Simulation summary

When V_O–2F complex near the interface of a-Al2O3 on a-InGaZnO4 (a-Al2O3 side of interface 1, d = 1.2 Å) is calculated with r²SCAN (remark: one site in one model; includes a wider rearrangement of the stack; a lower structure may be missing; not checked against measurements), the interstitial-F binding energy (positive if bound) relative to 2 separate F_i 4.2 Å into amorphous Al2O3, Fermi energy at the a-InGaZnO4 VBM is 0.33 eV, the binding energy relative to 2 separated F interstitials 4.2 Å deep in amorphous Al2O3 (positive for binding), with the Fermi level at the a-InGaZnO4 midgap is 0.33 eV and the energy gained by binding 2 separate interstitial F atoms from 4.2 Å into a-Al2O3 (positive if bound), EF at the bottom of the a-InGaZnO4 conduction band is 0.33 eV.